Calculated properties

tetragonal (P42/nmc) HfO2 co-doped with La on 3.12% and Sc on 3.12% of the cation sites, with compensating vacancies on 1.56% of the O sites, unstressed, disorder represented by a single Hf30LaScO63 quasirandom cell / r²SCAN+rVV10 (remark: the tetragonal cell is distorted, and is tetragonal only on average) / CN_eff(La): 7.9 / mean bond length around La: 2.478 Å / CN_eff(Hf): 6.6 / mean bond length around Hf: 2.131 Å / CN_eff(Sc): 7.6 / mean bond length around Sc: 2.227 Å
La,Y-codoped polar orthorhombic (Pca2_1) ZrO2 with La on 6.25% and Y on 6.25% of the cation sites and compensating vacancies on 3.12% of the O sites, unstressed, disorder represented by a single Zr28La2Y2O62 quasirandom cell / r²SCAN+rVV10 (remark: the polar phase is strongly distorted) / CN_eff(La): 6.9 / mean bond length around La: 2.415 Å / CN_eff(Zr): 6.5 / mean bond length around Zr: 2.141 Å / CN_eff(Y): 6.9 / mean bond length around Y: 2.298 Å
(La, Y)-codoped Hf0.5Zr0.5O2 in the antipolar Pbca structure (6.25% and 6.25% cation substitution, respectively, with compensating vacancies at 3.12% of O sites), unstressed, disorder represented by a single Hf14Zr14La2Y2O62 quasirandom cell / r²SCAN+rVV10 / CN_eff(La): 7.2 / mean bond length around La: 2.439 Å / CN_eff(Hf): 6.6 / mean bond length around Hf: 2.126 Å / CN_eff(Zr): 6.5 / mean bond length around Zr: 2.142 Å
rutile-phase TiO2 containing 2 La in place of Ti and 1 vacant O site per 8 formula units, most energetically favorable configuration examined, (101) film epitaxially constrained to the MoO2 lattice, symmetry P1 / r²SCAN+rVV10 (remark: not checked against measurements; the rutile cell is probably only metastable; the rutile cell is partly reconstructed; for one orientation of the dopants) / CN_eff(La): 6.4 / maximum La displacement from the ideal position: 0.67 Å / maximum O displacement from the ideal position: 0.94 Å
Hf0.5Zr0.5O2:La,Si (P21/c monoclinic), La on 12.5% and Si on 6.25% of cation sites, compensating vacancies on 3.12% of O sites, unstressed, disorder represented by a single Hf13Zr13La4Si2O62 quasirandom cell / r²SCAN+rVV10 / CN_eff(La): 6.5 / mean bond length around La: 2.390 Å / CN_eff(Hf): 6.4 / mean bond length around Hf: 2.114 Å / CN_eff(Zr): 6.3 / mean bond length around Zr: 2.139 Å
tetragonal (P42/nmc) Hf0.5Zr0.5O2 co-doped with La on 12.5% and Ge on 6.25% of the cation sites, with compensating vacancies on 3.12% of the O sites, unstressed, disorder represented by a single Hf13Zr13La4Ge2O62 quasirandom cell / r²SCAN+rVV10 (remark: the tetragonal cell is distorted, and is tetragonal only on average) / CN_eff(La): 7.6 / mean bond length around La: 2.442 Å / CN_eff(Hf): 6.5 / mean bond length around Hf: 2.129 Å / CN_eff(Zr): 6.4 / mean bond length around Zr: 2.140 Å
Hf0.5Zr0.5O2:La,Al (P21/c monoclinic), La on 6.25% and Al on 6.25% of cation sites, compensating vacancies on 3.12% of O sites, unstressed, disorder represented by a single Hf14Zr14La2Al2O62 quasirandom cell / r²SCAN+rVV10 / CN_eff(La): 6.9 / mean bond length around La: 2.402 Å / CN_eff(Hf): 6.5 / mean bond length around Hf: 2.119 Å / CN_eff(Zr): 6.5 / mean bond length around Zr: 2.139 Å
tetragonal (P42/nmc) Hf0.5Zr0.5O2 with La on 6.25% of the cation sites and compensating vacancies on 1.56% of the O sites, clamped to the polar phase's (111) plane at -3% biaxial strain, in its own lowest orientation, one quasi-random Hf15Zr15La2O63 cell / r²SCAN+rVV10 (remark: the tetragonal cell is distorted, and is tetragonal only on average) / CN_eff(La): 7.1 / mean bond length around La: 2.430 Å / CN_eff(Hf): 6.1 / mean bond length around Hf: 2.114 Å / CN_eff(Zr): 6.2 / mean bond length around Zr: 2.130 Å
perovskite cell of 4 SrTiO3 units with co-substitution of 1 Sr by La and 1 O by N, space group P1, fully optimized lattice, most stable atomic arrangement found / r²SCAN+rVV10 (remark: not checked against measurements) / CN_eff(La): 10.1 / maximum La displacement from the ideal position: 0.12 Å / mean bond distance around Ti: 1.961 Å / shortest nearest-neighbour bond length at Ti sites: 1.897 Å / CN_eff(Ti): 5.9 / maximum Ti displacement from the ideal position: 0.10 Å
monoclinic (P21/c) ZrO2 with La on 6.25% of the cation sites, Ce on 3.12% of the cation sites and compensating vacancies on 1.56% of the O sites, stress-free, one quasi-random Zr29La2CeO63 cell / r²SCAN+rVV10 / CN_eff(La): 6.7 / mean bond length around La: 2.387 Å / CN_eff(Zr): 6.6 / mean bond length around Zr: 2.144 Å / CN_eff(Ce): 6.3 / mean bond length around Ce: 2.269 Å
La/Nb co-doped tetragonal HfO2 (P42/nmc) with 3.12% La and 3.12% Nb on the cation sites, unstressed, disorder represented by a single Hf30LaNbO64 quasirandom cell / r²SCAN+rVV10 (remark: the tetragonal cell is distorted, and is tetragonal only on average) / CN_eff(La): 7.7 / mean bond length around La: 2.399 Å / CN_eff(Hf): 6.6 / mean bond length around Hf: 2.132 Å / CN_eff(Nb): 4.4 / mean bond length around Nb: 1.919 Å
12.5 cat.% La-doped monoclinic (P21/c) ZrO2 with charge-compensating vacancies on 3.12% of the oxygen sites and the dopants filling consecutive cation planes perpendicular to the c axis of the polar phase, Zr28La4O62 supercell, zero stress / r²SCAN+rVV10 / CN_eff(La): 7.1 / mean bond length around La: 2.432 Å / CN_eff(Zr): 6.4 / mean bond length around Zr: 2.135 Å / CN_eff(O): 3.2 / mean bond length around O: 2.150 Å
HfO2:(La,Ta) in the polar Pca2₁ phase, on 12.5% and 12.5% of cation sites respectively, unstressed, disorder represented by a single Hf24La4Ta4O64 quasirandom cell / r²SCAN+rVV10 (remark: the polar phase is strongly distorted) / CN_eff(La): 7.1 / mean bond length around La: 2.396 Å / CN_eff(Hf): 6.4 / mean bond length around Hf: 2.128 Å / CN_eff(Ta): 5.6 / mean bond length around Ta: 1.981 Å
(La, F)-codoped Pbcn Hf0.5Zr0.5O2 with 6.25% of the cations replaced by La and 3.12% of the anions by F, unstressed, disorder represented by a single Hf15Zr15La2O62F2 quasirandom cell / r²SCAN+rVV10 / CN_eff(La): 6.2 / mean bond length around La: 2.374 Å / CN_eff(Hf): 5.8 / mean bond length around Hf: 2.084 Å / CN_eff(Zr): 5.7 / mean bond length around Zr: 2.093 Å
monoclinic (P21/c) HfO2 with La on 3.12% of the cation sites and F on 1.56% of the anion sites, stress-free, one quasi-random Hf31LaO63F cell / r²SCAN+rVV10 / CN_eff(La): 6.8 / mean bond length around La: 2.340 Å / CN_eff(Hf): 6.7 / mean bond length around Hf: 2.128 Å / CN_eff(O): 3.4 / mean bond length around O: 2.132 Å
polar o-HfO2 with 6.25% of the cations replaced by La and 1.56% of the O sites left vacant as compensation, (001) film, +2% epitaxial strain, one Hf30La2O63 SQS supercell / r²SCAN+rVV10 / CN_eff(La): 6.5 / mean bond length around La: 2.405 Å / CN_eff(Hf): 6.5 / mean bond length around Hf: 2.139 Å / CN_eff(O): 3.3 / mean bond length around O: 2.145 Å
polar o-Hf0.5Zr0.5O2 with 12.5% of the cations replaced by La and 3.12% of the O sites left vacant as compensation, (111) film, +2% epitaxial strain, one Hf14Zr14La4O62 SQS supercell / r²SCAN+rVV10 (remark: the polar phase is strongly distorted) / CN_eff(La): 7.2 / mean bond length around La: 2.448 Å / CN_eff(Hf): 6.5 / mean bond length around Hf: 2.141 Å / CN_eff(Zr): 6.1 / mean bond length around Zr: 2.136 Å
charge-compensated La-doped tetragonal ZrO2 (P42/nmc) with La on 6.25% of cation sites and vacancies on 1.56% of O sites, film constrained in plane to the (111) net of the polar phase, biaxially strained by -1%, own lowest-energy orientation, alloy modeled by one Zr30La2O63 SQS / r²SCAN+rVV10 / CN_eff(La): 7.1 / mean bond length around La: 2.417 Å / CN_eff(Zr): 6.5 / mean bond length around Zr: 2.150 Å / CN_eff(O): 3.3 / mean bond length around O: 2.158 Å
antipolar orthorhombic (Pbca) ZrO2 with La on 12.5% of the cation sites, Ti on 6.25% of the cation sites and compensating vacancies on 3.12% of the O sites, stress-free, one quasi-random Zr26La4Ti2O62 cell / r²SCAN+rVV10 / CN_eff(La): 7.2 / mean bond length around La: 2.439 Å / CN_eff(Zr): 6.5 / mean bond length around Zr: 2.141 Å / CN_eff(Ti): 4.8 / mean bond length around Ti: 1.939 Å
(La, Sc)-codoped Hf0.5Zr0.5O2 in the antipolar Pbca structure (3.12% and 3.12% cation substitution, respectively, with compensating vacancies at 1.56% of O sites), unstressed, disorder represented by a single Hf15Zr15LaScO63 quasirandom cell / r²SCAN+rVV10 / CN_eff(La): 6.3 / mean bond length around La: 2.401 Å / CN_eff(Hf): 6.7 / mean bond length around Hf: 2.128 Å / CN_eff(Zr): 6.7 / mean bond length around Zr: 2.148 Å
polar orthorhombic (Pca21) HfO2 with La on 6.25% of the cation sites, Sc on 6.25% of the cation sites and compensating vacancies on 3.12% of the O sites, stress-free, one quasi-random Hf28La2Sc2O62 cell / r²SCAN+rVV10 / CN_eff(La): 6.3 / mean bond length around La: 2.395 Å / CN_eff(Hf): 6.5 / mean bond length around Hf: 2.125 Å / CN_eff(Sc): 6.8 / mean bond length around Sc: 2.165 Å
P21/c monoclinic phase of Hf0.5Zr0.5O2 with La dopants at 6.25% of cation sites and charge-neutralizing O vacancies at 1.56% of sites, unstressed, disorder represented by a single Hf15Zr15La2O63 quasirandom cell / r²SCAN+rVV10 / CN_eff(La): 6.1 / mean bond length around La: 2.361 Å / CN_eff(Hf): 6.6 / mean bond length around Hf: 2.129 Å / CN_eff(Zr): 6.6 / mean bond length around Zr: 2.141 Å
(La, Sc)-codoped Hf0.5Zr0.5O2 in the antipolar Pbca structure (6.25% and 6.25% cation substitution, respectively, with compensating vacancies at 3.12% of O sites), unstressed, disorder represented by a single Hf14Zr14La2Sc2O62 quasirandom cell / r²SCAN+rVV10 / CN_eff(La): 6.2 / mean bond length around La: 2.397 Å / CN_eff(Hf): 6.5 / mean bond length around Hf: 2.120 Å / CN_eff(Zr): 6.6 / mean bond length around Zr: 2.147 Å
La,Al-codoped polar orthorhombic (Pca2_1) HfO2 with La on 6.25% and Al on 6.25% of the cation sites and compensating vacancies on 3.12% of the O sites, unstressed, disorder represented by a single Hf28La2Al2O62 quasirandom cell / r²SCAN+rVV10 (remark: the polar phase is strongly distorted) / CN_eff(La): 7.2 / mean bond length around La: 2.423 Å / CN_eff(Hf): 6.4 / mean bond length around Hf: 2.119 Å / CN_eff(Al): 4.8 / mean bond length around Al: 1.890 Å